First-principles data

Within r²SCAN+rVV10, a surface Al atom (bonded to 3 O, and to C of the adsorbate; 0.1 Å below the adsorbate-free surface's top heavy atom) beside intact adsorbed AlMe3 on pristine surface of amorphous Al$_{2}$O$_{3}$ (adsorbed at an areal density of 0.90/nm²) (remark: one small patch, and a learned potential made the glass; at best metastable, as a reacted form is lower) is found to have a shortest bond length Al-O of 1.70 Å, a longest bond length Al-O of 1.79 Å and a bond length Al-C (to the adsorbate) of 2.05 Å.